Calculated properties

MnTe (I-4m2) by LDA+U => calculated band gap 1.9 eV; vs lab value: MnTe (NiAs type, P63/mmc): band gap = 1.3 eV